[DFT-LDA] Sb2Ge3O9, sheet, +1.5% uniaxial strain in its plane, at right angles to a shortest lattice vector: E_vac − E_CBM = 2.57 eV
[DFT (PBEsol)] Fe6CoPdNi2 in P4mm, under uniaxial strain of -3% in the [100] direction: density of states within about 0.2 eV of the Fermi energy = 0.899 states/eV per atom, spin polarization near the Fermi level = -50.65 %, maximum atom-resolved spin moment = 2.706 Bohr magnetons, strain energy = 3.349 meV per atom, uniaxial normal stress (compression negative) = 0.119 GPa
[DFT (PBE)] ordered CdSe0.5S0.5 in Pmn21, +1.5% (001) biaxial strain: distance from Se to its farthest first-shell neighbor = 2.691 Å, out-of-plane strain normal to (001) = -2.135 %
[vdW-DF-C09] Ni2CN in P4/mmm: C13 = 228.5 GPa, C33 = 369.4 GPa, C44 = 66.13 GPa, polycrystalline Poisson's ratio ν (Hill average) = 0.379, polycrystalline longitudinal sound velocity = 7.413 km s⁻¹, transverse elastic wave velocity in the polycrystal = 3.271 km s⁻¹